{"formula": "Na₂MnTe₂", "sg": "Ibam, no. 72", "xc": "HSE", "theoretical band gap [eV]": 2.89}